Calculated properties

[OFR2] ScAgCuIn in F-43m: DOS near EF (about ±0.2 eV) = 0.379 states/eV per atom, Fermi velocity averaged over the Fermi surface = 6.271 10⁵ m/s
[HSE06] YSeF (yttrium fluoroselenide) in P63mc, in the BiSeF lattice: computed energy band gap = 3.50 eV
[MACE-MPA-0 (machine-learned potential)] Ir5RhSi4 in C2/m: Voigt–Reuss–Hill shear modulus = 97.29 GPa, Young's modulus (Voigt–Reuss–Hill average) = 257.7 GPa, ω_max(Γ) of the simulation cell = 411.6 cm⁻¹, energy of mixing ΔE_mix (reference states: Ir3Si2 and Rh3Si2, both in space group P-3m1) = -0.354 meV per atom, ν_VRH = 0.325, longitudinal sound velocity vl (polycrystalline) = 5.247 km s⁻¹
[HSE06] V6AlZn in Amm2: DOS near EF (about ±0.2 eV) = 0.624 states/eV per atom
[MACE-MPA-0 (machine-learned potential)] ZrCoGe2 in P4/nmm: C44 = 88.39 GPa, ν_VRH = 0.253, longitudinal sound velocity vl (polycrystalline) = 5.588 km s⁻¹, polycrystalline transverse sound velocity = 3.215 km s⁻¹, Debye temperature (elastic) = 419.9 K
[PBEsol] Ir2CuZn3 in Cmmm, in the Ir2AuZn3 lattice: frequency of the lowest Γ-point optical mode (negative values denote imaginary frequencies) = 44.33 cm⁻¹
[r2SCAN] CsRb2InBr3Cl in Pm, (001) in-plane biaxial strain of -1.6% (remark: without LO-TO splitting): maximum zone-center phonon frequency (no LO-TO splitting) = 139 cm⁻¹
[PET-OMat-S (machine-learned potential)] LiAg2SbS4 in I-4 (remark: without LO-TO splitting): maximum zone-center phonon frequency (no LO-TO splitting) = 340 cm⁻¹
[vdW-DF3-opt2] SnSi2Ge2O9 in C2: energy of mixing ΔE_mix (reference states: SnGe4O9 and SnSi4O9, both in space group C2) = -10.14 meV per atom
[SCAN] FeRh2In in P4/mmm, under 12 GPa: DOS near EF (about ±0.2 eV) = 0.573 states/eV per atom, Fermi velocity averaged over the Fermi surface = 3.304 10⁵ m/s, spin polarisation of the electronic states near the Fermi level = -45.74 %, max. atomic spin moment ms = 3.348 μB
[PET-MAD-S 1.6 (machine-learned potential)] Mo2RhCu in Pmmm: frequency of the lowest Γ-point optical mode (negative values denote imaginary frequencies) = 92.40 cm⁻¹
[MEAM (force field)] D022 VNi3, +1.6% axial strain in the [001] direction (remark: without LO-TO splitting): maximum zone-center phonon frequency (no LO-TO splitting) = 418 cm⁻¹